Simulation summary

| Crystal | Symmetry | Theory | Result |
|---|---|---|---|
| half-Heusler PbNiZr | - | DFT-r2SCAN | mass density 9.97 g/cm^3; energy relative to competing phases -121 meV per atom; cohesive energy Ec 4.89 eV per atom |
| antiperovskite Fe3SnN | Pm-3m | DFT-r2SCAN | mass density 8.32 g/cm^3; cohesive energy Ec 4.33 eV per atom; DOS(EF) 0.576 per eV per atom |
| monoclinic Li2BiO3H | #6 | DFT-HSE06 | computed E_gap 2.20 eV |
| Li12CaHg | Fm-3c | r²SCAN, for the best-conducting or the mean polarisation | lowest plasmon excitation energy (polarization-averaged or polarized along the best-conducting direction) 7.41 eV |